Calculated properties

r2SCAN predicts that solute Li atoms in HfB<sub>2</sub> in No. 191 (Δμ<sub>i</sub> ≤ 0 and vacancy E<sub>f</sub> ≥ 0 as the only bounds on the rich limits, no limits from other compounds) (remark: not checked against measurements; may not be converged with the cell's size; this route is in doubt) has an equilibrium activation energy of diffusion as an interstitial, from its most stable site (Hf-rich) of 4.95 eV and an equilibrium activation energy of diffusion as an interstitial, from its most stable site (B-rich) of 8.16 eV.
LAK on r2SCAN geometries predicts that a Zn atom (bonded to 4 O; 2.57 Å from the defect) at interstitial H (charge -1; as a hydroxyl; nearest metals Zn at 2.5 Å, Zn at 2.6 Å, In at 2.7 Å, In at 2.7 Å and In at 2.8 Å) in amorphous ternary oxide containing indium and zinc in a mole ratio of 5 to 1 (remark: such values missed their lab check; a learned potential made the glass; it may ionize in a larger cell; metals trap two of the electrons, and in HSE06 such forms are almost never as stable as charge +1) has a quadrupole coupling C_Q of ⁶⁷Zn of 19.4 MHz.